Simulation summary

Crystal	Symmetry	System	Theory	Remark	Result
Hf2O	Pnnm, no. 58	point defect Se_O, 1 in 8	PBEsol	-	density of states within about 0.4 eV of the Fermi level 0.371 states/eV per atom
Au3Cu8	C2/m, no. 12	neutral point defect V_Cu (site 3 of 4), 33-atom cell, Au-rich	vdW-DF2	doubtful: it includes the strain energy of another functional's geometry	defect formation energy -0.2 eV
Li2Tl	Cmcm	In substituting for Tl, 1 in 12	r²SCAN	-	substitution energy -0.2 eV
Sc4PtZn2Ga	R-3m, no. 166	neutral point defect Zn_Pt, 32-atom cell	HSE06	-	density of states within about 0.4 eV of the Fermi level 0.398 states/eV per atom
MoIr2(1 0 0) surface	Pnma, no. 62	4.8 Å film	GAM	-	calculated band gap 0.0 eV
orthorhombic LaTaO4	-	point defect Mo_La, 1 in 4	PBEsol+SOC	-	calculated widest gap near the Fermi level 2.251 eV; calculated gap between filled and empty levels 0.410 eV
VFeMo6B8	Cm	-	PBEsol+DMFT	-	largest lasting moment of a d shell in the paramagnet 1.005 μB; largest instantaneous moment of a d shell 1.980 μB; mass enhancement of the quasiparticles 1.469
Ga2Al2As3Sb	Cm	neutral Sb vacancy (site 1 of 2), 48-atom cell, from the pure elements	r²SCAN	doubtful	defect formation energy 2.7 eV